Calculated properties

- BaCo(SO4)2 (R-3): HSE06 hybrid DFT calculated band gap E_g 5.02 eV